Computed values

When the gas-phase dissociative ionization e⁻ + WSF → WS + F⁺ + 2 e⁻ is calculated with r2SCAN-D4//ωB97X-D3(BJ) (remark: not checked against measurements; a ground state's spin is unsure), the E<sub>th</sub> (thermochemical, 0 K) is 24.00 eV.